DFT results

| Compound | System | Method | Remark | Energy required for desorption of the etch product [eV] |
|---|---|---|---|---|
| AlF3/α-AlF3(01-12) with one AlF3 unit added | reaction Al(acac)* + 2 F* → AlF2(acac)(g) at the added Al atom (originally bonded to 5 F), 1.92 nm² slab cell | RPBE//r2SCAN+rVV10 | not checked against measurements; a state may be metastable | 0.41 |
| (-111) face of β-ZrF4 | reaction Zr(py)2* + 4 F* → Zr vacancy + ZrF4(py)2(g) (py = pyridine) at a top Zr atom (originally bonded to 6 F), 1.80 nm² slab cell | r2SCAN+rVV10 | not checked against measurements; a state may be metastable | 3.00 |
| fluorinated (10-10) facet of wurtzite-phase ZnO carrying 11.9 F per square nanometre | reaction Zn(OCH3)2* → Zn vacancy + Zn(OCH3)2(g) at a top Zn atom (originally bonded to 4 F and 1 O), 1.34 nm² slab cell | RPBE//r2SCAN+rVV10 | not checked against measurements; the surface is metastable, as it has a lower form | 1.37 |
| CuCl2(001) | reaction Cu(TMEDA)* + 2 Cl* → Cu vacancy + CuCl2(TMEDA)(g) (TMEDA = tetramethylethylenediamine) at a top Cu atom (originally bonded to 4 Cl), 1.67 nm² slab cell | HSE06-D3(BJ)//r2SCAN+rVV10 | not checked against measurements; a lower magnetic state may exist; a state may be metastable; its electronic state is in doubt | 2.45 |